Calculated properties

[r²SCAN+rVV10] vacuum-separated Hf0.5Zr0.5O2 (100) slab containing 6 cation planes and constructed from the non-centrosymmetric orthorhombic structure (space group Pca2_1), polar axis c, Hf and Zr in alternate planes, bare (remark: not checked against measurements; the k-mesh can miss a band edge): ionisation energy (polarization's positive face) = 7.38 eV, ionisation energy (polarization's negative face) = 7.58 eV, electron affinity (polarization's positive face) = 3.50 eV, electron affinity (polarization's negative face) = 3.70 eV, theoretical band gap (counting any surface states) = 3.88 eV
[one-shot HSE06 on r²SCAN+rVV10 orbitals and geometries] M-phase (P21/c) HfO2 (011) film with 8 layers of metal ions and vacuum on both sides, with 4 H2O taken up on each face per 37 Å² cell (remark: not checked against measurements; some molecules are loosely bound and turn easily; sensitive to the arrangement of H; the k-mesh can miss a band edge): ionisation energy (mean of both faces) = 5.99 eV
[r²SCAN+rVV10] vacuum-separated ZrO2 (001) slab containing 8 cation planes and constructed from the non-centrosymmetric orthorhombic structure (space group Pca2_1), polar axis c, with 2 H2O taken up on each face and 1 × (H⁺ taken off on the positive face and H⁺ added on the negative face) per 27 Å² cell (remark: not checked against measurements; sensitive to the arrangement of H; the k-mesh can miss a band edge): ionisation energy (polarization's positive face) = 6.04 eV, ionisation energy (polarization's negative face) = 5.39 eV, electron affinity (polarization's positive face) = 1.85 eV, electron affinity (polarization's negative face) = 1.20 eV, theoretical band gap (counting any surface states) = 4.19 eV